Simulation summary

1. In-Ga-Zn oxide (amorphous, 2:3:1 metal atomic ratio), Ga atom (bonded to 4 O; 3.90 Å from the defect) at an O vacancy (charge 0; the missing O was bonded to 1 In, 1 Ga and 1 Zn; nearest metals In at 1.8 Å, Ga at 2.0 Å, Zn at 2.2 Å, In at 3.3 Å and In at 3.5 Å): HSE06 on r2SCAN geometries (remark: such values missed their lab check; a learned potential made the glass; includes a lasting rearrangement of the glass) gallium-71 quadrupolar coupling C_Q 20.3 MHz
2. amorphous In-Ga oxide (In:Ga = 2:1), In atom (bonded to 5 O; to 4 O without the defect; 3.97 Å from the defect) at an O vacancy with one H 4.4 Å away (charge +1; as H on metal; the missing O was bonded to 1 In and 2 Ga; the metals nearest to the vacant site are Ga at 2.1 Å, Ga at 2.5 Å, In at 2.7 Å, In at 3.1 Å and Ga at 3.2 Å): LAK on r2SCAN geometries (remark: such values missed their lab check, which had only other elements; a learned potential made the glass) ¹¹⁵In NMR quadrupolar coupling parameter C_Q -338 MHz
3. m-ZrO2, complex of a gallium atom occupying a zirconium lattice site and a lanthanum atom occupying a zirconium lattice site, charge -1, spin 1/2, about C1 symmetry, nucleus: La with 7 O at 2.24 to 2.52 Å, part of the defect, 4.44 Å from the atom with the most spin: r2SCAN on HSE06 geometries (remark: this charge is never the stable one; the isotropic part lacks core polarization) ¹³⁹La isotropic hyperfine coupling constant 99.7 MHz, anisotropic HF constant b of ¹³⁹La (defined by A∥ = a + 2b) 22.7 MHz
4. In-Ga-Zn oxide (amorphous, 1:3:6 metal atomic ratio), Ga atom (bonded to 5 O; 2.77 Å from the defect) at interstitial H (charge -1; as a hydroxyl; nearest metals Ga at 2.5 Å, Zn at 2.7 Å, Ga at 2.8 Å, Zn at 2.9 Å and In at 2.9 Å): r2SCAN (remark: not checked against measurements; a learned potential made the glass; metals trap two of the electrons, and in HSE06 such forms are almost never as stable as charge +1; includes a lasting rearrangement of the glass; without the cell's charged background, about 0.2 eV higher per unit of positive charge; with the core hole its sign may differ) Ga 1s BE shift (initial state only) vs. mean Ga BE of the defect-free film -0.17 eV, Ga 1s binding energy shift without final-state effects, relative to the same atom in the absence of the defect -0.05 eV